r2SCAN + Kubo-Greenwood on PBEsol geometries predicts that disorder due to antisite defects in NbSi2 (space group P6_222) (long-range order parameter S = 0.76, with 1 fully ordered and 0 fully disordered, static lattice, directionally averaged) (remark: not checked against measurements) has a residual resistivity of 211 μΩ cm.

r2SCAN ΔSCF on r2SCAN+rVV10 geometries predicts that an In atom (in CH3In; bonded to C, and to 2 N of the surface) of reacted InMe3 (split into CH3In (on N) and 2 × CH3 (on Al)) on bare AlN(10-10) (coverage 1.08 per nm²) (remark: not checked against measurements; other products may be lower) has a core-level In 3d5/2 binding-energy shift (relative to In bonded to 3 C in gaseous InMe3) of -0.23 eV, an initial-state part of the In 3d5/2 shift (relative to In bonded to 3 C in gaseous InMe3) of 1.27 eV and a final-state (screening) part of the In 3d5/2 shift (relative to In bonded to 3 C in gaseous InMe3) of -1.50 eV.

PBEsol ΔSCF on r2SCAN+rVV10 geometries gives a C atom (in C6H20Hf2N3O3; bonded to 3 H and N; one of 6 alike) of the adsorbed product of the step Hf-O-H* + Hf(NMe2)4 → Hf-O-Hf(NMe2)3* + HNMe2 (earlier: HfCl4 binds at O-H and loses Cl as HCl, then H2O replaces the grafted group's Cl with OH, releasing HCl (three times)) on (101) face of alpha-cristobalite SiO2 carrying 4.9 hydroxyls per square nanometre as single silanols (adsorbed at a surface density of 0.61 × 10¹⁴ per cm²) (remark: its lab check passed, but had no case like this; the product may have lower forms) a core-level C 1s binding energy (from the vacuum level of the adsorbate-free surface, calibrated to one measured line) of 290.69 eV.

B2GP-PLYP-D3(BJ)//ωB97X-D3(BJ) predicts that gaseous Ni(CO)(CNMe) (name: carbonyl(methyl isocyanide)nickel) (remark: not checked against measurements; spin-contaminated) has an adiabatic electron affinity of -0.21 eV and an anion vertical detachment energy of 0.34 eV.

B2GP-PLYP-D3(BJ)//ωB97X-D3(BJ) gives the gas-phase dissociative electron attachment e⁻ + Hf(MeCp)Me → HfMe + MeCp⁻ (remark: not checked against measurements) a thermochemical threshold energy at 0 K of 2.77 eV.

r2SCAN meta-GGA predicts that zinc blende GaN with Ca on 8.33% of the cation sites and Ge on 8.33% of the cation sites (stress-free, one quasi-random Ga40Ca4Ge4N48 cell) (remark: not checked against measurements) has a lattice constant a of 4.553 Å.

r2SCAN meta-GGA predicts that Mg at an interstitial site (Mg(i)) in anatase TiO2 (space group I4_1/amd) has a Bader charge of the Mg atom (defect charge +2) of 1.74 e.

PBE0-D3(BJ)//ωB97X-D3(BJ) predicts that the reaction Fe(C2H4)(CO)4(g) → Fe(C2H4)(CO)3(g) + CO(g) (remark: not checked against measurements; the double hybrid and the other functionals disagree; a ground state's spin is unsure) has a bond dissociation energy at 0 K of 1.41 eV.

DD-PBE0 on HSE06 geometries predicts that Fe at an interstitial site (Fe(i)) in wurtzite GaN (charge +1, spin 3/2, about C3v symmetry, nucleus: Ga with 4 N at 1.94 to 1.95 Å, 3.83 Å from the atom with the most spin, mean of 3 alike) (remark: the isotropic part lacks core polarization) has an isotropic ⁶⁹Ga hyperfine coupling a of -0.40 MHz and an axial ⁶⁹Ga hyperfine coupling b (A∥ = a + 2b) of 0.35 MHz.

LC-ωPBE-D3(BJ)/SMD//B3LYP-D4 predicts that Si-C cleavage by HF2⁻(aq) in SiF3-CH(SiH3)2 (cluster model for SiC or SiCO) (explicit solvation by 3 further H2O, 1 mol dm⁻³ etchant, by an associative mechanism) (remark: this method missed its lab check; the change with temperature is unreliable) has a log10 of the Eyring rate per bond in s⁻¹ (80 °C, 1 mol/L of etchant) of -4.6.

RPBE on rescaled r2SCAN geometries predicts that an unsupported nanowire of diameter 0.57 nm with its axis along [110], made of TiN (space group Fm-3m) (8 atoms/cell, cell formula Ti4N4) has a density of states at the Fermi level (broadened, with the Fermi level inside its gap) of 0.391 states/(eV atom).

r2SCAN+rVV10 predicts that Ga-doped monoclinic ZrO2 (P21/c) with Ga on 12.5% of cation sites and charge-compensating vacancies on 3.12% of O sites (in-plane lattice fixed to the polar phase's (001) plane at +2% biaxial strain, most stable orientation of this phase, one Zr28Ga4O62 special quasirandom structure) has an effective coordination number of Ga of 5.1, a mean bond length of Ga of 1.978 Å, an effective coordination number of Zr of 6.4, a mean bond length of Zr of 2.131 Å, an effective coordination number of O of 3.3 and a mean bond length of O of 2.113 Å.

HSE06 on r2SCAN+rVV10 geometries gives non-polar orthorhombic (Pbcn) HfO2 with Al on 6.25% of the cation sites and compensating vacancies on 1.56% of the O sites (clamped to the polar phase's (111) plane at +2% biaxial strain, in its own lowest orientation, one quasi-random Hf30Al2O63 cell) (remark: not checked against measurements) an energy relative to the polar Pca21 film of -2.5 meV per formula unit.

ωB97M-V//ωB97X-D3(BJ) gives the gas-phase ion-pair formation e⁻ + MoCpCl(CO) → MoCpCl⁻ + CO⁺ + e⁻ (remark: not checked against measurements) a thermochemical threshold energy at 0 K of 14.55 eV.

DFT (PBEsol) gives the polar Pca2₁ phase of HfO2 with 6.25 cat.% Ti (0 GPa, Hf30Ti2O64 quasirandom supercell, single configuration) (remark: not checked against measurements) a Hill bulk modulus of 207 GPa and a Hill shear modulus of 110 GPa.

r2SCAN on r2SCAN+rVV10 geometries gives a surface O atom (bonded to 3 Hf; 3.9 Å below the adsorbate-free surface's top heavy atom) beside intact adsorbed AlMe3 on amorphous HfO2 with 6.7 OH per nm² (coverage 0.84 per nm²) (remark: one small patch, and a learned potential made the glass; a bond of the surface opens) a Bader charge of O (ground state) of -1.28 e and a Bader charge of O (with the core hole, counting its charge) of -0.78 e.

HSE06 (partly with r2SCAN force constants) + T-matrix and Boltzmann transport gives a Fe-on-Mg substitution (Fe(Mg)) in MgO (space group Fm-3m) (charge state +1, 5 unpaired electrons, free-carrier scattering neglected, defect concentration 1 × 10²⁰ cm⁻³) (remark: the same calculation in r2SCAN missed its lab check on dopants that give free carriers; the defect's scattering is probably a little low; leaves out scattering by the defect's spin or reorientation) a mean phonon-defect scattering rate from the force-constant change alone (2 THz) of 0.021 ns⁻¹, a mean phonon-defect scattering rate from the force-constant change alone (3 THz) of 0.10 ns⁻¹, a mean phonon-defect scattering rate from the force-constant change alone (4 THz) of 0.25 ns⁻¹, a mean phonon-defect scattering rate from the force-constant change alone (6 THz) of 1.4 ns⁻¹, a mean phonon-defect scattering rate from the force-constant change alone (8 THz) of 23 ns⁻¹ and a mean phonon-defect scattering rate from the force-constant change alone (12 THz) of 84 ns⁻¹.

r2SCAN + Boltzmann transport gives ε-Cu3Sn (space group Pmmn) (with the a axis shorter than b) (remark: this method missed its lab check) a phonon-limited resistivity at 373 K (along a) of 6.89 μΩ cm, a phonon-limited resistivity at 373 K (along b) of 7.86 μΩ cm, a phonon-limited resistivity at 373 K (along c) of 8.78 μΩ cm and a phonon-limited resistivity at 373 K (averaged over directions) of 7.77 μΩ cm.

r2SCAN + T-matrix and Boltzmann transport predicts that Fe at an interstitial site (Fe(i)) in c-In2O3 (charge state +3, 5 unpaired electrons, free-carrier scattering neglected, defect concentration 1 × 10²⁰ cm⁻³) (remark: this method missed its lab check on dopants that give free carriers; the defect's scattering is probably a little low; leaves out scattering by the defect's spin or reorientation) has a mean phonon-defect scattering rate from the force-constant change alone (0.5 THz) of 0.71 ns⁻¹, a mean phonon-defect scattering rate from the force-constant change alone (1 THz) of 27 ns⁻¹, a mean phonon-defect scattering rate from the force-constant change alone (1.5 THz) of 310 ns⁻¹, a mean phonon-defect scattering rate from the force-constant change alone (2 THz) of 120 ns⁻¹, a mean phonon-defect scattering rate from the force-constant change alone (3 THz) of 170 ns⁻¹ and a mean phonon-defect scattering rate from the force-constant change alone (4 THz) of 150 ns⁻¹.

r2SCAN meta-GGA gives missing O atom with H added, near the boundary of amorphous Al2O3 on amorphous InGa3Zn2O8 (in the amorphous InGa3Zn2O8, 1.1 Å away from interface 1) (remark: one site in one model; a lower structure may be missing; the passivant doesn't stay bonded at the defect; includes a wider rearrangement of the stack; an unsure charge correction; not checked against measurements) a binding energy (positive if bound) relative to interstitial H 5.5 Å into the amorphous InGa3Zn2O8 (Fermi level at the VBM of amorphous InGa3Zn2O8) of 0.12 eV, a binding energy (positive if bound) relative to interstitial H 5.5 Å into the amorphous InGa3Zn2O8 (Fermi level at mid-gap of amorphous InGa3Zn2O8) of 0.12 eV and a binding energy (positive if bound) relative to interstitial H 5.5 Å into the amorphous InGa3Zn2O8 (Fermi level at the CBM of amorphous InGa3Zn2O8) of 0.12 eV.

r2SCAN+rVV10 predicts that one NH3 molecule in H-containing amorphous SiBCN (8 at.% H, simulated as Si28B24N54C8H10) (at rest in the lowest-energy site of one cell, centered 1.88 Å from the nearest atom of the pristine glass, shortest contact N–B 1.57 Å) (remark: the glass is a bond-switching model; for the intact gas, which may also react with the glass) has a harmonic wavenumber of the guest with the glass held still (7th highest mode) of 1000 cm-1, a harmonic wavenumber of the guest with the glass held still (8th highest mode) of 880 cm-1, a harmonic wavenumber of the guest with the glass held still (9th highest mode) of 620 cm-1, a harmonic wavenumber of the guest with the glass held still (10th highest mode) of 360 cm-1, a harmonic wavenumber of the guest with the glass held still (11th highest mode) of 310 cm-1 and a harmonic wavenumber of the guest with the glass held still (12th highest mode) of 280 cm-1.

HSE06 on r2SCAN geometries gives an O atom (neighbours Zn at 2.04 Å (which has 5 O), In at 2.06 Å (4 O), In at 2.09 Å (6 O); 2.65 Å from the defect) at an O vacancy (charge +1; the missing O was bonded to 1 In, 1 Ga and 2 Zn; nearest metals Ga at 1.8 Å, In at 2.0 Å, Zn at 2.6 Å, Zn at 2.8 Å and Zn at 2.9 Å) in amorphous In-Ga-Zn oxide (In:Ga:Zn = 3:1:2) (remark: a learned potential made the glass; the structure isn't a minimum in HSE06; this form is never the stable one in HSE06) a net s spin on the atom (in its PAW sphere) of 0.008 electrons and a net p spin on the atom (in its PAW sphere) of 0.107 electrons.

scalar-relativistic r2SCAN gives the isolated neutral B–Cl diatomic system (lowest state identified, spin-unrestricted SCF) an expectation value of S² (0.7 Å apart) of 2.01, an expectation value of S² (0.8 Å apart) of 0.00, an expectation value of S² (0.9 Å apart) of 0.00, an expectation value of S² (1 Å apart) of 0.00, an expectation value of S² (1.1 Å apart) of 0.00 and an expectation value of S² (1.2 Å apart) of 0.00.

HSE06 hybrid DFT predicts that a-InGaZnO (In:Ga:Zn = 5:1:3) with one O atom replaced by N (mean over sites, Fermi level at the conduction band minimum, against ½N2 and ½O2) (remark: a learned potential made the glass; not checked against measurements, and a related check on crystals missed) has a formation energy (charge +1) of 5.24 eV and a formation energy (charge -1) of 4.18 eV.

DD-RSH-CAM gives P at a substitutional site (P(Te)) in t-Te (remark: this method missed its lab check) a highest stable charge of 0.00 e and a lowest stable charge of -1 e.

PW6B95-D3(BJ)//ωB97X-D3(BJ) gives gas-phase ligand exchange between IrF6 and TiCl4 to form IrClF5 and TiCl3F (remark: not checked against measurements; strong spin-orbit coupling is left out) a reaction enthalpy at 298 K of -61.1 kJ/mol.

optB88-vdW//rev-vdW-DF2 gives the reaction RhCl(PF3)2* → Rh(PF3)2* + Cl* on Rh(111) precovered with 6.4 Cl per nm² (1.57 nm² cell) (remark: the same calculation in rev-vdW-DF2 missed its lab check on clean surfaces' barriers; any barrier to entering the layer is left out) an energy of the transition state relative to the gas-phase reactant of -1.70 eV.

B2GP-PLYP-D3(BJ)//ωB97X-D3(BJ) predicts that the gas-phase dissociation C5Me5H → C10H15 (SMILES [CH2]C1=C(C)C(C)C(C)=C1C) + H (parent molecule: pentamethylcyclopentadiene) (remark: not checked against measurements) has a bond dissociation energy at 0 K of 3.61 eV.

r2SCAN meta-GGA gives an extra Mg atom in amorphous GeO2 (charge +2, mean over cells) (remark: a learned potential made the glass) a Bader charge of Mg (at the transition state of migration) of 1.79 e, a net spin moment (at the transition state of migration) of 0 μB, a distance from Mg to its nearest atom (at the transition state of migration) of 2.00 Å and a strain energy of the glass (at the transition state of migration) of 2.17 eV.

PBEsol on HSE06 geometries predicts that the Mg-vacancy pair (Mg(Si)–V(Si)) in 4H-SiC (space group P6_3mc) (4H polytype, charge +1, spin 3/2, on the quasi-cubic site of Si and the quasi-cubic site of Si, about C1 symmetry, nucleus: C with 3 Si at 1.85 to 1.87 Å and 1 Mg at 2.20 Å, 3.06 Å from the atom with the most spin) (remark: a state with opposed spins is lower; the ground state is unsure) has an isotropic ¹³C hyperfine coupling a of 12.3 MHz, an axial ¹³C hyperfine coupling b (A∥ = a + 2b) of 11.8 MHz and a net spin on the atom (in its Voronoi cell) of 0.397 electrons.

rev-vdW-DF2 predicts that the elementary step Ir(CH2CHCH2)(CO)3* + * → Ir(CH2CHCH2)(CO)2* + CO* on Ir(111) (remark: this method puts whole depositions too far uphill; a bond is so stretched that an adsorbate may be little more than its pieces; a ligand is bound by another atom than usual) has a reaction energy (each species adsorbed separately) of -0.74 eV.

B2GP-PLYP-D3(BJ)//ωB97X-D3(BJ) predicts that the reaction GeH(SiH3)(g) → GeH(g) + SiH3(g) (remark: not checked against measurements) has a bond dissociation energy at 0 K of 2.42 eV.